Simulation summary

LAK on r²SCAN geometries run on In-Zn-O in the amorphous phase (In:Zn at. ratio 2:1), O atom (bonded to 2 In and 1 Zn; 3.52 Å from the defect) at an O vacancy (charge +2; the missing O was bonded to 4 In; nearest metals In at 2.0 Å, In at 2.1 Å, In at 2.3 Å, In at 2.6 Å and In at 3.4 Å) (remark: such values missed their lab check; a learned potential made the glass) finished: oxygen-17 quadrupolar coupling C_Q = 4.60 MHz
LAK on r²SCAN geometries run on In-Ga-Zn oxide (amorphous, 3:1:2 metal atomic ratio), O atom (bonded to 3 In and 1 Zn; 3.67 Å from the defect) at an O vacancy holding one H (charge -1; as H on metal; the missing O was bonded to 3 In and 1 Zn; nearest metals In at 1.7 Å, In at 2.1 Å, In at 2.5 Å, In at 2.7 Å and Zn at 3.7 Å) (remark: such values missed their lab check; a learned potential made the glass; it may ionize in a larger cell; metals trap two of the electrons, and in HSE06 such forms are almost never as stable as charge +1) finished: oxygen-17 quadrupolar coupling C_Q = -2.57 MHz
LAK on r²SCAN geometries run on non-crystalline InGaZnO₄, O atom (bonded to 1 In, 1 Ga and 2 Zn at 1.84 to 2.51 Å), pristine structure from quench run 8 (remark: such values missed their lab check; a learned potential made the glass) finished: oxygen-17 quadrupolar coupling C_Q = 2.46 MHz
r²SCAN run on In-Ga-Zn oxide (amorphous, 2:1:1 metal atomic ratio), O atom (bonded to 2 Ga and 1 Zn at 1.83 to 2.03 Å), pristine structure from quench run 7 (remark: such values missed their lab check; a learned potential made the glass) finished: oxygen-17 quadrupolar coupling C_Q = -4.18 MHz, asymmetry parameter η of the electric field gradient tensor = 0.51
r²SCAN run on In-Ga-Zn oxide (amorphous, 1:3:2 metal atomic ratio), O atom (bonded to 3 Ga; 2.98 Å from the defect) at an O vacancy (charge 0; the missing O was bonded to 3 Ga; nearest metals Ga at 1.4 Å, Ga at 1.7 Å, Ga at 1.9 Å, Zn at 3.5 Å and Zn at 3.5 Å) (remark: such values missed their lab check; a learned potential made the glass) finished: oxygen-17 quadrupolar coupling C_Q = 5.80 MHz, asymmetry parameter η of the electric field gradient tensor = 0.54
HSE06 on r²SCAN geometries run on non-crystalline In₂O₃, O atom (neighbours In at 2.16 Å (which has 5 O), In at 2.16 Å (5 O), In at 2.23 Å (5 O), In at 2.28 Å (5 O); 2.29 Å from the defect) at an O vacancy (charge +2; the missing O was bonded to 4 In; nearest metals In at 2.2 Å, In at 2.4 Å, In at 2.4 Å, In at 2.7 Å and In at 4.0 Å) (remark: such values missed their lab check; a learned potential made the glass) finished: oxygen-17 quadrupolar coupling C_Q = 1.52 MHz, asymmetry parameter η of the electric field gradient tensor = 0.47
r²SCAN with semicore states run on amorphous In-Zn oxide (In:Zn = 1:2), O atom (bonded to 3 In and 1 Zn at 2.03 to 2.34 Å), defect-free, quenched sample 1 (remark: such values missed their lab check; a learned potential made the glass) finished: oxygen-17 quadrupolar coupling C_Q = 2.38 MHz
HSE06 on r²SCAN geometries run on In-Ga-Zn oxide (amorphous, 1:4:1 metal atomic ratio), O atom (bonded to 1 In and 2 Ga; 3.46 Å from the defect) at interstitial H (charge -1; as H on metal; nearest metals Zn at 1.6 Å, Ga at 1.8 Å, Ga at 2.7 Å, Ga at 3.4 Å and Ga at 3.4 Å) (remark: such values missed their lab check; a learned potential made the glass; usually not the lowest form at this charge) finished: oxygen-17 quadrupolar coupling C_Q = 3.57 MHz
r²SCAN run on In-Ga-Zn oxide (amorphous, 1:3:6 metal atomic ratio), O atom (bonded to 1 Ga and 2 Zn; 2.80 Å from the defect) at an O vacancy (charge +2; the missing O was bonded to 1 Ga and 3 Zn; nearest metals Zn at 1.9 Å, Zn at 2.4 Å, Ga at 2.8 Å, Zn at 3.0 Å and Zn at 3.1 Å) (remark: such values missed their lab check; a learned potential made the glass) finished: oxygen-17 quadrupolar coupling C_Q = 4.35 MHz, asymmetry parameter η of the electric field gradient tensor = 0.63
r²SCAN run on In-Ga-Zn oxide (amorphous, 2:2:1 metal atomic ratio), O atom (bonded to 2 In and 2 Zn; 3.15 Å from the defect) at interstitial H (charge -1; as a hydroxyl; nearest metals Zn at 2.5 Å, In at 2.6 Å, In at 2.6 Å, Zn at 2.9 Å and Ga at 3.0 Å) (remark: such values missed their lab check; a learned potential made the glass; metals trap two of the electrons, and in HSE06 such forms are almost never as stable as charge +1; includes a lasting rearrangement of the glass) finished: oxygen-17 quadrupolar coupling C_Q = 3.09 MHz, asymmetry parameter η of the electric field gradient tensor = 0.27
LAK on r²SCAN geometries run on In-Ga-Zn oxide (amorphous, 1:2:1 metal atomic ratio), O atom (bonded to 2 In and 1 Ga; 3.22 Å from the defect) at an O vacancy (charge 0; the missing O was bonded to 1 In, 2 Ga and 1 Zn; nearest metals Ga at 1.6 Å, In at 1.7 Å, Ga at 2.5 Å, Zn at 2.6 Å and In at 3.8 Å) (remark: such values missed their lab check; a learned potential made the glass) finished: oxygen-17 quadrupolar coupling C_Q = 3.99 MHz
HSE06 on r²SCAN geometries run on In-Ga-Zn oxide (amorphous, 2:3:1 metal atomic ratio), O atom (bonded to 2 Ga and 2 Zn; 3.43 Å from the defect) at interstitial H (charge -1; as H on metal; nearest metals Ga at 1.6 Å, Zn at 1.7 Å, Ga at 2.5 Å, Ga at 3.0 Å and In at 3.0 Å) (remark: such values missed their lab check; a learned potential made the glass; usually not the lowest form at this charge; includes a lasting rearrangement of the glass) finished: oxygen-17 quadrupolar coupling C_Q = -1.93 MHz